Calculated properties

When gaseous W(CO)5(NMe3)⁺ (doublet, cation of: pentacarbonyl(trimethylamine)tungsten) is calculated with ωB97X-D3(BJ), the highest Hirshfeld spin population on one carbonyl ligand is 0.13 and the Hirshfeld spin population on the trimethylamine ligand is 0.04.